Crystal; Space group; System; Theory; Remark; Result; experimental value
Yb-Pb compound YbPb3; -; thin (111)-oriented layer, around 8 Å in thickness; HSE06; -; theoretical band-gap energy 0.00 eV; -
Pb4CdTeS4; #71; -; MACE-MPA-0 (machine-learned potential); doubtful: the cell and its end members may not have kept one structure; E_mix (ref. Pb4CdTe5 and Pb4CdS5, both Immm) 28.86 meV/atom; -
CaCuAl; -; (100) film, about 14 Å thick (on the ordered crystal's own axes), with Zn for the outermost Cu; HSE06; -; E_vac − E_F 3.89 eV; -
Rh-Pt compound Rh4Pt5; -; thin (110)-oriented layer, parent-cubic {100} orientation, with a thickness of about 12 Å; HSE06; -; theoretical band-gap energy 0.00 eV; -
Ti3Nb2Al2; R-3m; (10-11) surface, 7.6 Å film; LDA; -; E_vac − E_F 3.80 eV; -
Mo-Co-Ni compound MoCoNi2; #63; -; EAM (force field); doubtful: it relaxed to a cell whose proportions differ from the given one's by over 8%; lowest optical-branch frequency at the BZ center (negative for an imaginary mode) 95.22 1/cm; -
chalcopyrite CuGaS2; #122; S-site Sb (SbS), 1 of 16 replaced; HSE06; -; "theoretical widest band gap in the vicinity of the Fermi level 0.743 eV; theoretical ε(lowest unoccupied) − ε(highest occupied) 0.305 eV; net spin magnetisation per cell 1 Bohr magnetons; largest local spin magnetic moment μ_spin 0.372 Bohr magnetons"; undoped CuGaS2 (chalcopyrite, I-42d): band gap 2.5 eV (298 K)
Co2NiAl3; P3m1; -; EAM (force field); -; cell volume per atom 12.3 Å3/atom; -